At the r2SCAN+U+rVV10 level, (NH4)2Ni(H2P2O7)2·2H2O (space group P-1, no. 2) shows a formation energy of -1.49 eV/atom.